Crystal, Symmetry, Method, Result
LaNO₄, No. 141, DFT-PBEsol, calculated band-gap energy 3.37 eV
Sn2GeSiO8, Pmmm, MACE-MPA-0 (machine-learned potential), enthalpy of formation -1.90 eV atom⁻¹
Ti4Ta2HfVSi8, Cmmm, AM05, "near-Fermi-level density of states (DOS, window half-width ≈ 0.4 eV) 0.586 states/eV per atom; enthalpy of mixing ΔH_mix from the Pmmm end members Ti₂TaVSi₄ and Ti₂TaHfSi₄ 7.910 meV per atom"
Li₂GaAlO₄, No. 12, DFT-HSE06, calculated largest gap near EF 6.643 eV; calculated HOMO-LUMO gap 6.643 eV